{"formula": "InBP2", "sg": "R3m", "xc": "MACE-MPA-0 (machine-learned potential)", "remark": "without LO-TO splitting", "highest phonon wavenumber at q = 0 (without LO–TO splitting) [cm-1]": 596}
{"formula": "Sn4Pt", "sg": "Ccce", "xc": "DFT-PBE", "remark": "doubtful: it includes the strain energy of another functional's geometry", "E_f [eV per atom]": -0.3}